{"compound": "Hf_Mo-V_Te defect pair in a free-standing 2H-MoTe₂ monolayer", "method": "HSE06", "remark": "not checked against measurements", "formation energy when neutral (from hcp Hf, bcc Mo and solid Te) [eV]": 1.55}
{"compound": "Sb substituting for Mo in free-standing monolayer 2H-MoS₂", "method": "r2SCAN+rVV10", "remark": "a lower bound, as the guest's own compounds aren't counted; not checked against measurements", "neutral defect formation energy under Mo-rich conditions, with μ_Sb referenced to solid Sb [eV]": 5.78, "neutral defect formation energy under S-rich conditions, with μ_Sb referenced to solid Sb [eV]": 3.00}
{"compound": "OH at an selenium site in freestanding monolayer 2H-WSe₂", "method": "HSE06", "remark": "not checked against measurements", "formation energy when neutral (from O2 gas, H2 gas and solid Se) [eV]": 0.13}
{"compound": "freestanding 1T-SnS₂ monolayer with one Cu adatom", "method": "rev-vdW-DF2", "remark": "not checked against measurements", "formation energy of the neutral defect relative to bulk fcc Cu [eV]": 0.64}
{"compound": "Se-substitutional Te in freestanding ML 1T-SnSe₂", "method": "r2SCAN+rVV10", "remark": "a lower bound, as the guest's own compounds aren't counted; not checked against measurements", "neutral defect formation energy under Sn-rich conditions, with μ_Te referenced to solid Te [eV]": 0.01, "neutral defect formation energy under Se-rich conditions, with μ_Te referenced to solid Te [eV]": 0.56}
{"compound": "N substituting for Se in free-standing monolayer InSe", "method": "r2SCAN+rVV10", "remark": "not checked against measurements", "E_form (neutral, N₂(g) and Se(s) reservoirs) [eV]": 2.86}
{"compound": "single sulfur atom adsorbed on a suspended GaS monolayer", "method": "HSE06", "remark": "the same atoms are lower as another defect; not checked against measurements", "neutral defect formation energy (α-sulfur reference) [eV]": 1.54, "ΔE_f, neutral charge state, Ga-rich conditions [eV]": 3.09, "ΔE_f, neutral charge state, S-rich conditions [eV]": 1.54}
{"compound": "complex of Zr_W and a nearby H adatom in unsupported monolayer 2H-WS₂", "method": "rev-vdW-DF2", "remark": "the same atoms are lower as another defect; not checked against measurements", "formation energy when neutral (from hcp Zr, H2 gas and bcc W) [eV]": -0.07}